Formula  Symmetry  Case  Method  Remark  Result
reaction HF* → F* + H* on Si-terminated Mo₃Si(110) precovered with 8.9 F per nm²  -  1.35 nm² of surface per periodic cell  harmonic transition-state theory on r2SCAN+rVV10//rev-vdW-DF2  the same calculation in rev-vdW-DF2 missed its lab check on clean surfaces' barriers; the surface itself rearranges; any barrier to entering the layer is left out  log10 of the reactive uptake coefficient at 300 °C, excluding site blocking by the layer -0.8
surface decomposition of Rh(CH₂CHCH₂)* to Rh* + CH₂CHCH₂* over Rh(100)  -  -  rev-vdW-DF2  this method missed its lab check; an earlier saddle may be higher  activation energy from the adsorbed reactant 0.22 eV
clean monoclinic HfO₂(001) slab  -  O atom (in CHO2; bonded to C, and to Hf of the surface; one of 2 alike) of reacted HCOOH (split into CHO2 (on Hf) and H (on O)), 0.95 nm⁻² coverage  r2SCAN on r2SCAN+rVV10 geometries  the surface is metastable, as it has a lower form; other products may be lower  ground-state QTAIM charge of O -1.25 e; Bader charge on core-ionised O, counting the hole's positive charge -0.73 e; gain in QTAIM electron population of the adsorbate due to the core hole (exaggerates the charge transfer) 0.27; max–min spread in initial-state O 1s chemical shifts among like atoms 0.22 eV
Mo(100) slab, initially bare, with Br surface coverage of 5.1 atoms per square nanometre  -  reaction HBr(g) → Br(surface) + 1/2 H2(g), simulation cell with a 0.79 nm² cross-section parallel to the surface  RPBE//r2SCAN+rVV10  r2SCAN+rVV10 missed its lab check; r2SCAN+rVV10's magnetism here may be an artefact  ΔEr averaged over coverage from 0 to this value -2.04 eV
excess Ni atom dissolved in methylated organosilicate (SiCOH), one –CH3 per Si  -  charge: +1, configurational average over supercells  DFT (r2SCAN)  not checked against measurements; the glass is a bond-switching model  migration barrier over 10 Å from the lowest-energy site 1.00 eV
isolated Sb adatom on a 1T-ZrS₂ monolayer  -  -  transition-state theory on PBEsol  the same calculation in r2SCAN+rVV10 missed its lab check on barriers; the prefactor is assumed, and may be tenfold off  hop frequency per pathway in the easiest direction at 25 °C 1e+06 s⁻¹; hop frequency per pathway in the easiest direction at 100 °C 3e+07 s⁻¹; hop frequency per pathway in the easiest direction at 250 °C 1.5e+09 s⁻¹; hop frequency per pathway in the easiest direction at 400 °C 1.4e+10 s⁻¹
hexagonal gallium nitride  -  Ga-site B, charge +1, C3v symmetry, local vibrational mode: the 6th highest of 6, 2-fold degenerate, in a phonon gap  DFT (r2SCAN)  its lab check passed, but had no case like this  harmonic wavenumber ν̃ 411 1/cm; harmonic wavenumber ν̃ after ¹¹B → ¹⁰B isotope substitution of the defect boron atom 415 1/cm
C-type yttrium oxide  -  Y-site Sb, most stable configuration of each charge state  DD-r2SCAN  not checked against measurements  trap level Et − Ev (+2/0) 4.03 eV; pressure derivative of the (+2/0) level position above the valence-band maximum 37 meV/GPa; pressure coefficient of EC − ε(+2/0) -8 meV/GPa
gaseous ZnMe(OAc)  -  name: (acetato)(methyl)zinc  G0W0@ωB97X-D3(BJ)//ωB97X-D3(BJ)  not checked against measurements  negative of the energy of occupied level 8 relative to vacuum, counted from the highest, degenerate levels grouped 14.5 eV; negative of the energy of occupied level 9 relative to vacuum, counted from the highest, degenerate levels grouped 15.8 eV; negative of the energy of occupied level 10 relative to vacuum, counted from the highest, degenerate levels grouped 15.9 eV; negative of the energy of occupied level 11 relative to vacuum, counted from the highest, degenerate levels grouped 16.0 eV; negative of the energy of occupied level 12 relative to vacuum, counted from the highest, degenerate levels grouped 17.1 eV; negative of the energy of occupied level 13 relative to vacuum, counted from the highest, degenerate levels grouped 17.2 eV
a-In-Ga-O (cation ratio In:Ga = 2:1)  -  O atom (bonded to 2 In and 2 Ga at 1.93 to 2.22 Å), defect-free, melt-quenched sample 3  r2SCAN with semicore states  such values missed their lab check; a learned potential made the glass  C_Q(¹⁷O) -2.31 MHz
amorphous mixed oxide of indium, gallium and zinc in the atomic proportions 2:3:1  -  O atom (bonded to 1 Ga and 2 Zn; 3.84 Å from the defect) at an O vacancy (charge 0; the missing O was bonded to 2 Ga and 1 Zn; nearest metals Ga at 1.6 Å, Ga at 1.7 Å, Zn at 2.7 Å, Ga at 3.4 Å and Zn at 3.5 Å)  LAK on r2SCAN geometries  such values missed their lab check; a learned potential made the glass  C_Q(¹⁷O) 4.17 MHz
YAl3N4  Cm  Ce on Al's site, an ordered alloy, on the 2a site with 4 N neighbours at a mean 1.96 Å  r2SCAN with HSE06 band edges  such peaks were too low in GaN; not checked against measurements  emission peak energy for radiative hole capture in charge state 0 1.42 eV